Computed values

With r2SCAN, we obtain for the 121Sb Mössbauer spectrum of Rh2ZrHfSb2 (No. 160) a mean isomer shift δ with respect to InSb of 2.60 mm/s. Calculations on the 121Sb Mössbauer spectrum of Ni6CaSb4 (No. 187) with r2SCAN yield a mean isomer shift δ with respect to InSb of 1.81 mm/s. With r2SCAN, we obtain for the 121Sb Mössbauer spectrum of CuPdCa2Sb2 (No. 187) a mean isomer shift δ with respect to InSb of 1.89 mm/s. With r2SCAN+rVV10, we obtain for the 121Sb Mössbauer spectrum of ZrScY2Sb4 (No. 10) a mean isomer shift δ with respect to InSb of 1.48 mm/s.